Calculated properties

Calculations on rhombohedral InSSc2 (No. 160) with vdW-DF3-opt2 yield a volume of 20.6 Å³ per atom.

Calculations on Co5PdHfGe4 (Amm2) with HSE06 yield a volume of 13.0 Å³ per atom.

With r²SCAN+D3(BJ), we obtain for rhombohedral ClH2La (No. 166) a volume of 17.3 Å³ per atom.

With r2SCAN, we obtain for trigonal Cl6CsInZn (No. 149) a volume of 32.0 Å³ per atom.

Calculations on orthorhombic CoFe4Mn2NiPd4 (No. 25) with r2SCAN (remark: doubtful: it relaxed to a cell whose proportions differ from the given one's by over 8%) yield a volume of 13.4 Å³ per atom.

With r2SCAN, we obtain for tetragonal Ge2MnPt7 (No. 139) a volume of 16.0 Å³ per atom.

Calculations on hexagonal GaPtTi (No. 194) with PET-MAD-S 1.6 (machine-learned potential) yield a volume of 15.2 Å³ per atom.

Calculations on FrCuAs (C2/m) with PET-MAD-S 1.6 (machine-learned potential) yield a volume of 31.9 Å³ per atom.

With PBEsol, we obtain for monoclinic Cd4S3Te3Zn2 (No. 8) a volume of 27.0 Å³ per atom.

Calculations on Pt3NiAl4 (P4/mmm) with HSE06 yield a volume of 13.8 Å³ per atom.

Calculations on orthorhombic CGe9 (No. 44) with PET-MAD-S 1.6 (machine-learned potential) yield a volume of 20.3 Å³ per atom.

With PBEsol, we obtain for rhombohedral Cu3Ni2Ru2 (No. 160) a volume of 11.8 Å³ per atom.